| Formula | System | Theory | Remark | Arrhenius activation energy for reaction from the adsorbed state (250 °C) [eV] | log10[k(250 °C)/s⁻¹] for the adsorbed precursor state reacting | log10 of the backward rate constant (s⁻¹) at 250 °C | log10 of the reactive uptake coefficient at 250 °C |
|---|---|---|---|---|---|---|---|
| amorphous HfO₂ with 6.7 OH per 100 Å² of surface | reaction [C6H5N]H* + LaCp3 → [C6H5N]La(C5H5)2* + CpH (LaCp3 = tris(cyclopentadienyl)lanthanum) at a full inhibitor layer of aniline (bound by aniline + OH* → C6H6N* + H2O; 4.2 per nm²), less one molecule per cell,, 1.19 nm² slab cell, gas phase at 10 Pa | transition-state theory on ωB97M-V//r2SCAN+rVV10 | not checked against measurements; one patch of a glass that a learned potential made; with estimated vibrations | 2.10 | -7.1 | 9.0 | -14.0 |